Calculated properties

formula  space group  system  theory  remark  result
PbLaRbF6  #143  -  PBEsol  -  bulk modulus K 56 GPa
TiMo2Se6  P3m1  -  HSE06+D3(BJ)  -  bulk modulus K 62 GPa
CsZnBiBr6  P312  -  r2SCAN+D3(BJ)  doubtful  average electron effective mass 1.04 m0
Zr3NbC2N2  #65  on the lattice of HfZr3C2N2  HSE06  -  calculated band gap 0.00 eV
RuNiGaMg  Pmmm  -  PBEsol  -  min. optical phonon freq. at Γ (imag. as negative) 114.3 cm⁻¹; electron-phonon coupling strength λ 0.201; electron mean free path at 300 K 14.53 nm
KNaZn2As2  P-3m1  -  SOGGA  -  elastic tensor component C13 12.44 GPa; elastic tensor component C33 36.05 GPa; elastic tensor component C44 16.96 GPa; isotropic Poisson ratio (VRH) 0.217; longitudinal wave velocity of the polycrystalline aggregate 4.229 km s⁻¹; S-wave velocity of the polycrystalline material 2.542 km s⁻¹
Cu3ZnMg4  #123  -  r²SCAN  -  E_f -0.06 eV/atom
ordered Cs2S0.5Se0.5  #166  -  PBEsol  -  min. optical phonon freq. at Γ (imag. as negative) 33.87 cm⁻¹
PtV8  #139  -  TM  -  volume 13.4 Å³/atom
TaZrScO6  #102  +1.2% biaxial strain in the (001) plane  HSE06  without LO-TO splitting  maximum zone-center phonon frequency (no LO-TO splitting) 823 cm⁻¹
cubic ReO3  -  at 12 GPa  HSEsol  without LO-TO splitting  maximum zone-center phonon frequency (no LO-TO splitting) 820 cm⁻¹
Pt3Ba  #166  -4.5% uniaxial strain along [11-20]  PBEsol  -  volume 23.3 Å³/atom